Within PBEsol, the band of the bend of CH bonded to two C and two Ta (mixed with the bend of CH bonded to two C and Ta; C-C stretch of CH bonded to two C and Ta; the 4th highest in wavenumber of 9 such; 2 modes per cell) at the reacting site after the step RuCp2 → Ru(C5H5)* + C5H5* on bare tantalum (110) substrate (1.2 nm² per periodic cell) (remark: such values missed their lab check in r2SCAN+rVV10; the product may have lower forms) is found to have a mean harmonic wavenumber weighted by IR intensity of 997 cm⁻¹.

Within r²SCAN+rVV10, the band of the C-H stretch of CH3 bonded to N (the 2nd highest in wavenumber of 3 such; 2 modes per cell) at the reacting site after the step Hf(NMe2)4 → Hf(NMe2)3* + NMe2* on clean p(2×2)-reconstructed Ge(100) surface with asymmetric dimers (1.3 nm² per periodic cell) (remark: the product may have lower forms) is found to have a mean harmonic wavenumber weighted by IR intensity of 2896 cm⁻¹, an anharmonic wavenumber estimated from a Morse potential of 2760 cm⁻¹ and a harmonic frequency ω of the deuterated analog (D for H) of 2088 cm⁻¹.

Within rev-vdW-DF2, the band of the symmetric Al-C stretch of CH3 bonded to Al (mixed with the rock of CH3 bonded to Al; one mode per cell) at the reacting site after the step O-H* + AlMe3 → O-AlMe2* + CH4 on amorphous InGaZnO4 surface carrying 6.9 × 10¹⁴ OH/cm² (1.2 nm² per periodic cell) (remark: such values missed their lab check in r2SCAN+rVV10; one small patch, and a learned potential made the glass; the product may have lower forms) is found to have a harmonic frequency ω of 574 cm⁻¹.

An O–Cl defect pair (O_Se–Cl_Se) in 2H-WSe2 (2H polytype, at the measured lattice, charge +1, C3v symmetry, local vibrational mode: the 3rd highest of 4) was studied in r2SCAN (remark: may lie within the host's longitudinal optical band), where its harmonic frequency ω equals 317 cm⁻¹.